First-principles data

Formula; Space group; Case; Functional; Remark; Result
Sr2ZnBiP; P2_1/m; La_Sr center, crystallographic site 2e at (0.23, 0.25, 0.97), synthesis conditions most favoring the defect; r²SCAN+rVV10 with HSE06 band edges; -; "formation energy with Fermi level at valence band top (charge +1) 0.23 eV; formation energy with Fermi level at valence band top (charge 0) 0.88 eV"
ErMoO4F; P21/c; Zr on Er's site, in the growth that favours it most; r²SCAN with HSE06 band edges; further charges may be stable; "formation energy with Fermi level at valence band top (charge +1) -3.01 eV; formation energy with Fermi level at valence band top (charge 0) 0.77 eV"
SrGa2O4 (strontium gallate); P2_1/c; F_O center, crystallographic site 4e at (0.23, 0.75, 0.29), synthesis conditions most favoring the defect; r²SCAN with HSE06 band edges; -; "formation energy with Fermi level at valence band top (charge +1) -2.33 eV; formation energy with Fermi level at valence band top (charge -1) 6.57 eV"
Mg2GeS4; Pnma; N_S center, 4c site (0.41, 0.25, 0.28), most favorable growth conditions for this defect; r²SCAN with HSE06 band edges; -; "formation energy with Fermi level at valence band top (charge +2) 2.76 eV; formation energy with Fermi level at valence band top (charge 0) 3.20 eV; formation energy with Fermi level at valence band top (charge -1) 4.06 eV"